IrTiSc, (001) surface slab, around 8 Å in thickness, indices relative to the ordered structure's axes, outermost Sc exchanged for La / HSE06 hybrid DFT / magnetic moment per atom: 0.26 μB per atom
Fe8Zn (I4/mmm), (110) surface, 11.9 Å film / HISS / magnetic moment per atom: 2.67 μB per atom